Simulation summary

trivalent Si center back-bonded to two N atoms and one O atom near the Si(001)/Si4O5N2 interface, 4.1 Å into the amorphous Si4O5N2 from interface 1, total charge 0, reaction: Si-H + H2O → Si-OH + H2 / r²SCAN+rVV10 + transition-state theory with a kT/h prefactor (remark: one path at one site in one model; an end point may not be fully relaxed; more than one step, with one saddle converged; not checked against measurements) / log10 of the zero-point-corrected reverse rate per second (at 125 °C): -14.3 / log10 of the zero-point-corrected reverse rate per second (at 400 °C): -3.0
N dangling bond (backed by two Si) near the interface of Si3N4 on Si(001), 3.3 Å into the amorphous Si3N4 from interface 1, total charge 0, reaction: N• + H2 → N-H + H / r²SCAN + transition-state theory with a kT/h prefactor (remark: one path at one site in one model; an end point may not be fully relaxed; more than one step, with one saddle converged; not checked against measurements) / log10 of the zero-point-corrected reverse rate per second (at 125 °C): 10.0 / log10 of the zero-point-corrected reverse rate per second (at 400 °C): 11.4
oxygen vacancy (V_O) close to the interface between amorphous HfO2 and amorphous In3GaZn2O8, 0.5 Å into the amorphous In3GaZn2O8 from interface 2, total charge +1, reaction: H in the O vacancy → the vacancy + H on a nearby anion / HISS + transition-state theory with a kT/h prefactor (remark: one path at one site in one model; the products have a lower arrangement; not checked against measurements) / log10 of the zero-point-corrected reverse rate per second (at 125 °C): 8.1 / log10 of the zero-point-corrected reverse rate per second (at 400 °C): 10.3
Ga DB backed by three N atoms near the Al0.25Ga0.75N(0001)/Al2O3 interface, 0.9 Å into the Al0.25Ga0.75N from interface 1, the Ga face, (0001), of Al0.25Ga0.75N against Al2O3, total charge 0, reaction: Ga• + HF → Ga-F + H / HISS + transition-state theory with a kT/h prefactor (remark: one path at one site in one model; the released atom ends up bonded, not free; not checked against measurements) / log10 of the zero-point-corrected reverse rate per second (at 125 °C): 4.2 / log10 of the zero-point-corrected reverse rate per second (at 400 °C): 8.0
a Si dangling bond (backed by two C and one N) near the interface of nitrided SiO2 on 4H-SiC(11-20), 0.6 Å into the 4H-SiC from interface 2, total charge +1, reaction: Si-H → bare Si + H in a nearby bond / HISS + transition-state theory with a kT/h prefactor (remark: one path at one site in one model; the bonds that change differ from those named; an end point may not be fully relaxed; the same calculation in HSE06 missed its lab check) / log10 of the zero-point-corrected reverse rate per second (at 125 °C): 10.0 / log10 of the zero-point-corrected reverse rate per second (at 400 °C): 11.4
oxygen vacancy (V_O) close to the interface between amorphous HfO2 and amorphous In2O3, 2.0 Å into the amorphous HfO2 from interface 1, total charge +1, reaction: H in the O vacancy → the vacancy + H on a nearby anion / r²SCAN + transition-state theory with a kT/h prefactor (remark: one path at one site in one model; the products have a lower arrangement; not checked against measurements) / log10 of the zero-point-corrected reverse rate per second (at 125 °C): 4.1 / log10 of the zero-point-corrected reverse rate per second (at 400 °C): 8.0
an In dangling bond (backed by two P and one O) near the interface of HfO2 on In-terminated InP(001), 0.9 Å into the InP from interface 2, the lower cation-terminated (001) face of InP against HfO2, total charge +1, reaction: In-H + H in a bond of the channel → bare In + H2 / r²SCAN + transition-state theory with a kT/h prefactor (remark: one path at one site in one model; the bonds that change differ from those named; the products have a lower arrangement; not checked against measurements) / log10 of the zero-point-corrected reverse rate per second (at 125 °C): -0.4 / log10 of the zero-point-corrected reverse rate per second (at 400 °C): 5.3
a Si dangling bond (backed by two O and one Si) near the interface of SiO2 on Si0.75Ge0.25(110) strained to Si, 1.4 Å into the amorphous SiO2 from interface 1, total charge 0, reaction: Si• + H2O → Si-OH + H / r²SCAN + transition-state theory with a kT/h prefactor (remark: one path at one site in one model; the released atom ends up bonded, not free; an end point may not be fully relaxed; more than one step, with one saddle converged; not checked against measurements) / log10 of the zero-point-corrected reverse rate per second (at 125 °C): 0.1 / log10 of the zero-point-corrected reverse rate per second (at 400 °C): 5.5
nitrogen vacancy near the Al2O3/GaN(0001) interface, 6.2 Å into the GaN from interface 2, the N face, (000-1), of GaN against Al2O3, total charge +1, reaction: the N vacancy + H2 → 2 H on its cations / HISS + transition-state theory with a kT/h prefactor (remark: one path at one site in one model; not checked against measurements) / log10 of the zero-point-corrected reverse rate per second (at 125 °C): -15.9 / log10 of the zero-point-corrected reverse rate per second (at 400 °C): -3.9
oxygen vacancy (V_O) close to the interface between amorphous HfO2 and amorphous InGaZnO4, 6.7 Å into the amorphous InGaZnO4 from interface 2, total charge 0, reaction: the O vacancy + H2 → 2 H on its cations / HISS + transition-state theory with a kT/h prefactor (remark: one path at one site in one model; may include a change elsewhere in the stack; the products have a lower arrangement; not checked against measurements) / log10 of the zero-point-corrected reverse rate per second (at 125 °C): -0.2 / log10 of the zero-point-corrected reverse rate per second (at 400 °C): 5.4
an O vacancy near the interface of monoclinic HfO2(001) on amorphous SiO2, 0.2 Å into the monoclinic HfO2 from interface 1, total charge +1, reaction: H in the O vacancy → the vacancy + H on a nearby anion / HSE06 + transition-state theory with a kT/h prefactor (remark: one path at one site in one model; a route with other bond changes is lower; an end point may not be fully relaxed; not checked against measurements) / log10 of the zero-point-corrected reverse rate per second (at 125 °C): 6.7 / log10 of the zero-point-corrected reverse rate per second (at 400 °C): 9.5
near-interface oxygen vacancy in a-SiO2/a-InGaZnO4, structural model 2, 2.3 Å into the amorphous InGaZnO4 from interface 1, total charge +1, reaction: H in the O vacancy → the vacancy + H on a nearby anion / HISS + transition-state theory with a kT/h prefactor (remark: one path at one site in one model; may include a change elsewhere in the stack; the products have a lower arrangement; the end differs between HSE06 and r2SCAN; not checked against measurements) / log10 of the zero-point-corrected reverse rate per second (at 125 °C): -12.1 / log10 of the zero-point-corrected reverse rate per second (at 400 °C): -1.7